- palladium gold phosphide (Pd3AuP8) (R-3): r²SCAN palladium 4d density of states at the Fermi energy per eV per palladium atom 0.36, gold 5d density of states at the Fermi energy per eV per gold atom 0.35, phosphorus 3p density of states at the Fermi energy per eV per phosphorus atom 0.33
- NP2Sc6 (P2_1/c): r²SCAN scandium 3d density of states at the Fermi energy per eV per scandium atom 0.88, phosphorus 3p density of states at the Fermi energy per eV per phosphorus atom 0.056, nitrogen 2p density of states at the Fermi energy per eV per nitrogen atom 0.072
- SbSn4Te7 (P-3m1): r2SCAN+rVV10 tin 5s density of states at the Fermi energy per eV per tin atom 0.26, tin 5p density of states at the Fermi energy per eV per tin atom 0.12, antimony 5s density of states at the Fermi energy per eV per antimony atom 0.099, antimony 5p density of states at the Fermi energy per eV per antimony atom 0.21, tellurium 5s density of states at the Fermi energy per eV per tellurium atom 0.013, tellurium 5p density of states at the Fermi energy per eV per tellurium atom 0.47
- YMg14Bi (Amm2): r²SCAN yttrium 4d density of states at the Fermi energy per eV per yttrium atom 1.22, bismuth 6s density of states at the Fermi energy per eV per bismuth atom 0.013, bismuth 6p density of states at the Fermi energy per eV per bismuth atom 0.20